At the MS1 level, Au$_5$Sn (No. 155) shows a density of electronic states g(E) within roughly 0.4 eV on either side of the Fermi level of 0.275 states/eV per atom. According to r²SCAN, Zr$_8$Zn$_2$CdInC$_4$ (No. 44) has a density of electronic states g(E) within roughly 0.4 eV on either side of the Fermi level of 0.591 states/eV per atom. At the r²SCAN level, substitutional Bi on the Si site (next to 2 Co, 2 Ni and 1 Si) in Hf$_2$CoNi$_3$Si$_4$ (No. 115) (doped with 6.25% bismuth) shows a density of electronic states g(E) within roughly 0.4 eV on either side of the Fermi level of 0.453 states/eV per atom, a near-E$_F$ spin polarization of 2.18 % and a largest atomic spin magnetic moment of 0.991 μB. According to vdW-DF, the neutral S self-interstitial in PVS$_4$ (No. 2) (supercell size: 36 atoms) has a density of electronic states g(E) within roughly 0.4 eV on either side of the Fermi level of 0.332 states/eV per atom, a net μ$_{spin}$ per cell of 0.053 μB and a largest atomic spin magnetic moment of 1.380 μB. At the HSE level, substitutional Ag on the Zn site in Zn$_3$Ga$_5$ (No. 166) (1/12 substitution) (remark: doubtful) shows a density of electronic states g(E) within roughly 0.4 eV on either side of the Fermi level of 0.312 states/eV per atom. At the HSE level, a neutral Pt vacancy defect in PtAu (No. 194) (supercell size: 48 atoms) shows a density of electronic states g(E) within roughly 0.4 eV on either side of the Fermi level of 0.434 states/eV per atom. According to GGA-PBEsol, neutral Sc on the La site in MgLaScIn (No. 216) (supercell size: 32 atoms) has a density of electronic states g(E) within roughly 0.4 eV on either side of the Fermi level of 0.821 states/eV per atom. According to r²SCAN, substitutional Ta on the Y site in Mg$_7$Y$_3$Ru (No. 194) (1/12 substitution) has a density of electronic states g(E) within roughly 0.4 eV on either side of the Fermi level of 0.609 states/eV per atom. At the MS-PBEl level, a neutral Sn vacancy defect in SnGeTe$_3$ (No. 162) (supercell size: 30 atoms) shows a density of electronic states g(E) within roughly 0.4 eV on either side of the Fermi level of 0.365 states/eV per atom. According to GAM, Zn substituting for Ge (site 1 of 2) in HfCo4Ge6 (I-42m) (1 in 18) has a density of electronic states g(E) within roughly 0.4 eV on either side of the Fermi level of 0.505 states/eV per atom. According to HSE, substitutional Zn on the In site in Mg$_7$In (No. 12) (1/4 substitution) has a density of electronic states g(E) within roughly 0.4 eV on either side of the Fermi level of 0.365 states/eV per atom. At the r²SCAN level, La$_4$FeCuCo$_2$Ge$_8$ (No. 8) shows a density of electronic states g(E) within roughly 0.4 eV on either side of the Fermi level of 0.500 states/eV per atom. At the r²SCAN level, substitutional B on the C site in GdCoC (No. 131) (1/8 substitution) shows a density of electronic states g(E) within roughly 0.4 eV on either side of the Fermi level of 0.456 states/eV per atom, a near-E$_F$ spin polarization of -24.13 %, a net μ$_{spin}$ per cell of 64.9 μB and a largest atomic spin magnetic moment of 6.961 μB. According to BEEF-vdW, BaSrPd$_2$P$_2$ (No. 164) has a density of electronic states g(E) within roughly 0.4 eV on either side of the Fermi level of 0.558 states/eV per atom. At the HSE level, manganese replacing cobalt in WMoIr3Co3 (P-6m2) (1 in 9) shows a density of electronic states g(E) within roughly 0.4 eV on either side of the Fermi level of 0.306 states/eV per atom, a near-E$_F$ spin polarization of 11.27 %, a net μ$_{spin}$ per cell of 16.36 μB and a largest atomic spin magnetic moment of 3.959 μB. According to r²SCAN, substitutional Sb on the Ir site in Cs$_2$IrClBr$_5$ (No. 107) (1/4 substitution) has a density of electronic states g(E) within roughly 0.4 eV on either side of the Fermi level of 0.520 states/eV per atom, a near-E$_F$ spin polarization of -34.85 %, a net μ$_{spin}$ per cell of 2.02 μB and a largest atomic spin magnetic moment of 0.413 μB. According to HSE, neutral H in an interstitial position in LaIrCu (No. 12) (supercell size: 36 atoms) has a density of electronic states g(E) within roughly 0.4 eV on either side of the Fermi level of 0.359 states/eV per atom. At the r²SCAN+SOC level, neutral C in an interstitial position in Zr$_2$N (No. 164) (supercell size: 27 atoms) shows a density of electronic states g(E) within roughly 0.4 eV on either side of the Fermi level of 0.595 states/eV per atom. According to LDA, BaOs$_4$Sb$_{12}$ (No. 204) has a density of electronic states g(E) within roughly 0.4 eV on either side of the Fermi level of 0.736 states/eV per atom. At the LDA (VWN) level, Nb$_6$CuAsP (No. 174) shows a density of electronic states g(E) within roughly 0.4 eV on either side of the Fermi level of 0.781 states/eV per atom. According to HSE, Cr substituting for V in Ba2VS4 (P21/m) (1 in 4) has a density of electronic states g(E) within roughly 0.4 eV on either side of the Fermi level of 0.001 states/eV per atom, a net μ$_{spin}$ per cell of 5 μB and a largest atomic spin magnetic moment of 2.015 μB. According to GGA-PBEsol, substitutional F on the P site in MoP (molybdenum monophosphide) (No. 156) (1/18 substitution) has a density of electronic states g(E) within roughly 0.4 eV on either side of the Fermi level of 0.476 states/eV per atom. According to GGA-PBEsol, a neutral Co vacancy defect (next to 8 Co, 1 Mo and 3 Ta) in Ta$_2$MoCo$_9$ (No. 164) (supercell size: 36 atoms) has a density of electronic states g(E) within roughly 0.4 eV on either side of the Fermi level of 0.983 states/eV per atom. According to GGA-PBEsol, neutral Au on the La site in La$_2$Pd$_3$AuSb$_4$ (No. 115) (supercell size: 30 atoms) has a density of electronic states g(E) within roughly 0.4 eV on either side of the Fermi level of 0.382 states/eV per atom.